the reaction SiN* → N* + Si* on Al-terminated Al3Ta(110) / harmonic transition-state theory on rev-vdW-DF2 (remark: this method missed its lab check on barriers; a lower minimum than the products' lies just after the saddle) / log10 of the backward rate constant in s⁻¹ (300 °C, per site at unit coverages): 12.6
polar Pca2₁ phase of Hf0.5Zr0.5O2 with 9.38 cat.% Pb and compensating vacancies on 4.69% of O sites, stress-free, one quasi-random Zr15Hf14Pb3O61 cell, uniform polarization reversal with the polar and spacer layers swapping roles / DFT-PBEsol (remark: not checked against measurements) / switching barrier: 48.6 meV per formula unit / energy of the reversed state relative to the start, with the dopants left in place: 44.7 meV per formula unit / spontaneous polarization (half the charge switched along c): 41.3 μC/cm²
F on O's site in amorphous In-Zn oxide (In:Zn = 1:1), charge -1, as a fluoride ion, with two electrons trapped near it, with F bonded to Zn at 2.15 Å, In at 2.16 Å, In at 2.26 Å / DFT-r2SCAN (remark: a learned potential made the glass; in a larger cell the conduction band may take its electrons) / highest harmonic wavenumber of the defect's atoms, with the host held: 393 cm-1 / Bader charge of that F: -0.82 e
perovskite SrTiO3, (111) film clamped to the lattice of SrRuO3, space group R3c, pseudocubic axes a ≤ b ≤ c / DFT-PBEsol (remark: not checked against measurements; functionals disagree on whether it's polar; omits the quantum motion that keeps real SrTiO3 non-polar) / mean polar displacement of Ti along a: 0.053 Å / mean polar displacement of Ti along b: 0.053 Å / mean polar displacement of Ti along c: 0.052 Å
single W vacancy in a freestanding WSi2N4 monolayer / DFT-HSE06 (remark: such values missed their lab check) / transition level above valence band (0/-1): 1.21 eV / transition level below conduction band (0/-1): 1.43 eV / transition level relative to the vacuum level (0/-1): -4.27 eV / transition level above valence band (-1/-2): 2.13 eV / transition level below conduction band (-1/-2): 0.50 eV / transition level relative to the vacuum level (-1/-2): -3.35 eV
CH2C(ads) → CHC(ads) + H(ads) on CoAl(110) with mixed Al/Co termination / RPBE//rev-vdW-DF2 / activation barrier from the adsorbed reactant: 0.97 eV
90° H-T (head-to-tail) DW with wall plane (011) in Hf0.5Zr0.5O2 (Pca2_1, No. 29), a twin that exchanges b and c, by the operation (-a,c,b), cations ordered in planes that alternate along a / r²SCAN+rVV10 (remark: not checked against measurements) / wall energy: 567.5 mJ/m² / barrier for the whole wall to move one step (with oxygen staying in its cation tetrahedron): 140.9 mJ/m² / field that removes the barrier for the whole wall to move at 0 K (with oxygen staying in its cation tetrahedron): 14 MV/cm / change in polarization across the wall (with oxygen staying in its cation tetrahedron): 76.5 μC/cm² / expansion across the wall: 7 pm
gaseous Si(OH)(OMe)2, name: hydroxodimethoxosilicon / binary-encounter-Bethe (BEB) theory on Hartree-Fock orbitals with an ωB97M-V threshold (remark: not checked against measurements) / total electron-impact ionization cross section at 50 eV: 11.4 Å² / total electron-impact ionization cross section at 70 eV: 12.5 Å² / total electron-impact ionization cross section at 100 eV: 12.6 Å² / total electron-impact ionization cross section at 200 eV: 10.5 Å² / total electron-impact ionization cross section at 500 eV: 6.36 Å² / total electron-impact ionization cross section at 1000 eV: 3.90 Å²
the reaction MoO2(acac)2(g) + chd(g) → Mo(s) + C6H6(g) + 4 CH3CHO(g) + 2 CO(g), acac: acetylacetonate, chd: 1,3-cyclohexadiene / RPBE//rev-vdW-DF2 (remark: this method missed its lab check, putting depositions too far uphill) / electronic reaction energy: 3.73 eV / reaction free energy with each gas at 1 bar (200 °C): -0.68 eV / reaction free energy with each gas at 1 bar (300 °C): -1.50 eV / reaction free energy with each gas at 1 bar (400 °C): -2.32 eV
quartz (silica) [P3221, No. 154], O_i-O_i complex, in its lowest form at each charge / HSEsol (remark: the supercell may bias an open shell's anisotropy; not checked against measurements) / lowest principal value of the elastic dipole (positive if it expands the crystal) (charge -1, Fermi level at the valence band top): 5.3 eV / middle principal value of the elastic dipole (positive if it expands the crystal) (charge -1, Fermi level at the valence band top): 7.7 eV / highest principal value of the elastic dipole (positive if it expands the crystal) (charge -1, Fermi level at the valence band top): 12.7 eV
MoO3 (amorphous, OH: 4.1 nm⁻², Mo native oxide model) vs HfO2 (amorphous, OH: 6.7 nm⁻²), initial uptake of MoO2Cl2 after the inhibitor 3-hexyne (100 Pa; a full layer wherever it stays), precursor at 10 Pa / transition-state theory on r²SCAN+rVV10 (no better than guessing on published processes) (remark: this method missed its lab check on sticking probabilities; first steps on ideal surfaces, not a film's selectivity; one patch of a glass that a learned potential made; this approach missed its lab check on selectivity; uptake on oxidised Mo is rough) / log10 of the uptake rate on oxidised Mo over that on HfO2 (250 °C): -6.8 / log10 of the uptake rate on oxidised Mo over that on HfO2 (400 °C): -6.3
gaseous hydroxytrimethylsilane (SiMe3(OH)), O atom (bonded to H and Si), isolated molecule / r²SCAN on r²SCAN+rVV10 geometries / Bader charge of O (ground state): -1.46 e / Bader charge of O (with the core hole, counting its charge): -0.84 e